{"formula": "tetragonal NbPt6Sn", "sg": "P4/mmm", "xc": "PBEsol", "remark": "without LO-TO splitting", "highest zone-center phonon frequency [cm-1]": 211}
{"formula": "Ta2PdAu3", "sg": "P4mm", "xc": "PBEsol", "density of states within about 0.2 eV of the Fermi level [states/eV per atom]": 0.631}
{"formula": "hexagonal AuPSr", "sg": "P-6m2", "xc": "PBEsol", "remark": "without LO-TO splitting", "highest zone-center phonon frequency [cm-1]": 238}
{"formula": "cubic CuInY2", "sg": "Fm-3m", "xc": "MS-PBEl", "density of states within about 0.2 eV of the Fermi level [states/eV per atom]": 0.689, "mean Fermi velocity [10⁵ m/s]": 3.007}
{"formula": "Ca2Sn2SiP", "sg": "P4mm", "case": "on the lattice of Ca2Sn2AsP", "xc": "PBEsol", "resistivity times mean free path, ρλ (along c) [10⁻¹⁶ Ω m²]": 41.75}
{"formula": "trigonal ordered HfSe1.5Te0.5", "sg": "P3m1", "case": "uniaxial strain ∥ [1-100]: -1.5%", "xc": "rVV10", "lowest optical phonon at the zone centre (negative if imaginary) [cm⁻¹]": 20.47}
{"formula": "tetragonal Pd2PtZn", "sg": "P4/mmm", "xc": "r2SCAN", "volume [Å³/atom]": 15}
{"formula": "LiBaN", "sg": "P42/mmc", "case": "on the lattice of LiSrN", "xc": "PBEsol", "remark": "without LO-TO splitting", "highest zone-center phonon frequency [cm-1]": 619}
{"formula": "triclinic Cu2HgSSeSnTe2", "sg": "P1", "xc": "PBEsol", "longitudinal speed of sound in a polycrystal [km/s]": 3.628, "transverse speed of sound in a polycrystal [km/s]": 1.779, "elastic Debye temperature [K]": 201.5}
{"formula": "rhombohedral ordered Sn0.4Ge0.2Si0.4", "sg": "R-3m", "case": "+0.8% (0001) biaxial strain", "xc": "HSE06", "remark": "doubtful", "calculated smallest direct gap [eV]": 0.407}
{"formula": "TbRu2B2", "sg": "I4/mmm", "case": "-1.5% uniaxial strain along [110]", "xc": "HSEsol", "calculated band gap [eV]": 0.0}
{"formula": "tetragonal ordered Cd0.4Zn0.6Te", "sg": "I-4m2", "case": "sheared by +3.6% between the [100] and [001] axes", "xc": "PBEsol", "energy relative to the unstrained cell [meV/atom]": 3.126, "shear stress [GPa]": 0.917}